First-principles data

Calculations on Cd substituting for Ti (site 2 of 2) in TiAl3 in I4/mmm (25% Cd) with OFR2 yield a density of states within about 0.4 eV of the Fermi level of 0.465 states/eV per atom. With DFT-r2SCAN, we obtain for a neutral nitrogen vacancy defect (site 1 of 3) in Hf<sub>3</sub>CN<sub>2</sub> in P4/mmm, tetragonal (48 atoms per supercell) a density of states within about 0.4 eV of the Fermi level of 0.250 states/eV per atom. Calculations on Y<sub>3</sub>Rh<sub>3</sub>In<sub>2</sub> in P6<sub>3</sub>/mcm, hexagonal with optB88-vdW yield a density of states within about 0.4 eV of the Fermi level of 0.661 states/eV per atom. Calculations on Ta substituting for Sr in Sr2MnCu3Ge4 in C222 (1 in 6) with DFT-r2SCAN yield a density of states within about 0.4 eV of the Fermi level of 0.357 states/eV per atom, a spin polarisation near the Fermi level of 5.82 % and a largest spin moment on one atom of 3.946 μB. Calculations on the neutral hafnium self-interstitial in Sc<sub>2</sub>Hf<sub>2</sub>Zr in R-3m, rhombohedral (35 atoms per supercell) with DFT-PBEsol (remark: doubtful: a label or description may not fit the structure that was computed) yield a density of states within about 0.4 eV of the Fermi level of 1.351 states/eV per atom. Calculations on platinum replacing ruthenium in SrRuIrSi<sub>2</sub> in I-4m2, tetragonal (substituted fraction x = 1/5) with DFT-r2SCAN yield a density of states within about 0.4 eV of the Fermi level of 0.327 states/eV per atom. With DFT-r2SCAN, we obtain for a neutral H interstitial in BaPt2As2 in I4/mmm (25-atom cell) a density of states within about 0.4 eV of the Fermi level of 0.407 states/eV per atom. Calculations on RuPdAs in F-43m, cubic with OFR2 yield a density of states within about 0.4 eV of the Fermi level of 0.506 states/eV per atom. Calculations on TaCu<sub>3</sub>Zn<sub>2</sub> in P4/mmm, tetragonal with DFT-HSE06 yield a density of states within about 0.4 eV of the Fermi level of 0.322 states/eV per atom. With DFT-HSE06, we obtain for molybdenum replacing bismuth in Ca<sub>2</sub>BiO<sub>4</sub> in I4<sub>1</sub>/amd, tetragonal (substituted fraction x = 1/4) a density of states within about 0.4 eV of the Fermi level of 0.085 states/eV per atom, a spin polarisation near the Fermi level of -96.09 %, a net spin moment of the cell of 1 μB and a largest spin moment on one atom of 0.120 μB. With vdW-DF2, we obtain for copper replacing iron in L12 Fe<sub>3</sub>Pt (substituted fraction x = 1/24) a density of states within about 0.4 eV of the Fermi level of 1.044 states/eV per atom, a spin polarisation near the Fermi level of -46.18 %, a net spin moment of the cell of 63.6 μB and a largest spin moment on one atom of 2.633 μB. Calculations on selenium replacing sulfur (next to 1 Ag and 3 Ni) in Ni<sub>6</sub>AgS<sub>8</sub> in R-3, rhombohedral (substituted fraction x = 1/16) with DFT-HSE06 yield a density of states within about 0.4 eV of the Fermi level of 0.397 states/eV per atom. With DFT-HSE06, we obtain for a neutral palladium vacancy defect in Sc<sub>4</sub>Pd<sub>2</sub>AgIn in R-3m, rhombohedral (32 atoms per supercell) a density of states within about 0.4 eV of the Fermi level of 0.550 states/eV per atom. Calculations on Hf2WCr3 in R-3m with DFT-r2SCAN yield a density of states within about 0.4 eV of the Fermi level of 0.602 states/eV per atom. Calculations on TiPt<sub>2</sub>Cu in I4/mmm, tetragonal with TM yield a density of states within about 0.4 eV of the Fermi level of 0.414 states/eV per atom. Calculations on the neutral selenium self-interstitial in HfZr<sub>3</sub>Se<sub>6</sub>Te<sub>2</sub> in P3m1, trigonal (36 atoms per supercell) with rVV10 yield a density of states within about 0.4 eV of the Fermi level of 0.285 states/eV per atom. Calculations on Mg<sub>2</sub>RhAl<sub>3</sub> in P6<sub>3</sub>/mmc, hexagonal with DFT-r2SCAN yield a density of states within about 0.4 eV of the Fermi level of 0.377 states/eV per atom. Calculations on Si6CGe5 in Pm with DFT-HSE06 (remark: doubtful: the average over energy may be far from the value at the Fermi level itself, and can even change the other way) yield a density of states within about 0.4 eV of the Fermi level of 0.034 states/eV per atom. Calculations on chlorine replacing selenium in TaMo<sub>3</sub>S<sub>6</sub>Se<sub>2</sub> in P-6m2, hexagonal (substituted fraction x = 1/8) with optB88-vdW yield a density of states within about 0.4 eV of the Fermi level of 0.160 states/eV per atom. Calculations on Ta5Ru6Pt in Immm with DFT-PBEsol yield a density of states within about 0.4 eV of the Fermi level of 0.620 states/eV per atom. With r2SCAN+SOC, we obtain for a neutral aluminum antisite on the hafnium site in Hf<sub>3</sub>RhCoCuAl<sub>3</sub> in P-6, hexagonal (27 atoms per supercell) a density of states within about 0.4 eV of the Fermi level of 0.405 states/eV per atom. Calculations on a neutral Pd vacancy (4-fold site) in La2Pd3ZnGe4 in P-4m2 (30-atom cell) with BEEF-vdW yield a density of states within about 0.4 eV of the Fermi level of 0.450 states/eV per atom. Calculations on zirconium replacing lanthanum in CaLa<sub>2</sub>Ag<sub>6</sub> in P6/mmm, hexagonal (substituted fraction x = 1/6) with rMS-RPBEl yield a density of states within about 0.4 eV of the Fermi level of 0.677 states/eV per atom. With DFT-r2SCAN, we obtain for Mn substituting for Pt (next to 8 Al, 2 Cu and 1 Pt) in Pt2NiCuAl6 in Cm (1 in 6) a density of states within about 0.4 eV of the Fermi level of 0.281 states/eV per atom. Calculations on antimony replacing titanium in Ti<sub>2</sub>AlN in P6<sub>3</sub>/mmc, hexagonal (substituted fraction x = 1/16) with OFR2 yield a density of states within about 0.4 eV of the Fermi level of 0.449 states/eV per atom. Calculations on a neutral Al-on-Pt antisite in SrPtCuAl5 in Imm2 (32-atom cell) with HISS yield a density of states within about 0.4 eV of the Fermi level of 0.220 states/eV per atom. Calculations on a neutral carbon vacancy defect (6-fold site) in Y<sub>2</sub>FeC<sub>4</sub> in Ibam, orthorhombic (28 atoms per supercell) with DFT-HSE06 yield a density of states within about 0.4 eV of the Fermi level of 0.248 states/eV per atom. Calculations on HfTiIr<sub>4</sub>Zn<sub>2</sub> in P4/mmm, tetragonal with HSEsol (remark: doubtful) yield a density of states within about 0.4 eV of the Fermi level of 0.100 states/eV per atom. With DFT-HSE06, we obtain for Nb2Cr3Al in R-3m a density of states within about 0.4 eV of the Fermi level of 0.430 states/eV per atom. With DFT-r2SCAN, we obtain for BaSr<sub>2</sub>Pd<sub>2</sub>Cd<sub>2</sub> in C2/c, monoclinic a density of states within about 0.4 eV of the Fermi level of 0.487 states/eV per atom and an energy of mixing from Ba3Pd2Cd2 and Sr3Pd2Cd2 in the Immm structure of 4.385 meV/atom. With r2SCAN+rVV10, we obtain for Ba<sub>3</sub>Cu<sub>2</sub>Fe<sub>2</sub>O<sub>5</sub>Se<sub>2</sub> in Fmmm, orthorhombic (remark: not the ground state; doubtful: the run may have ended in a false, metastable or unconverged electronic or spin state) a density of states within about 0.4 eV of the Fermi level of 0.270 states/eV per atom, a spin polarisation near the Fermi level of -44.58 % and a largest spin moment on one atom of 3.802 μB. Calculations on a neutral platinum vacancy defect (next to 2 Pt, 8 Si and 4 W) in TiWPt<sub>2</sub>Si<sub>4</sub> in P4/mmm, tetragonal (32 atoms per supercell) with r2SCAN-L yield a density of states within about 0.4 eV of the Fermi level of 0.512 states/eV per atom.